Simulation summary

formula & case & functional & remark & shortest Zn–Ni interatomic distance [angstrom] & shortest Zn–Al interatomic distance [angstrom] & Bader charge on the zinc solute [e] & grain boundary expansion relative to the clean boundary, measured along the boundary normal [angstrom] \\
\hline
Σ3 (111) symmetric tilt grain boundary about the [1-10] axis in CsCl-type NiAl, with Zn substituting for Al & 3.52 solute atoms per nm² & DFT-r2SCAN & the solute's site lies off the boundary plane & 2.36 & 2.81 & 0.14 & -0.01 \\